Calculated properties

[DFT-r2SCAN] Ca2RuGa3 in P63/mmc, (11-20) surface: surface energy γ = 1.00 J/m²
[DFT-r2SCAN] orthorhombic S4 Zr3 in Cmmm, (201) surface: surface energy γ = 0.61 J/m²
[DFT-PBEsol] tetragonal Al1 Sn2 Zr5 in I4/mcm, (110) surface: surface energy γ = 1.66 J/m²
[r²SCAN+rVV10] triclinic Cl6 Pd1 S2 in P1̄, (100) surface: surface energy γ = 0.16 J/m²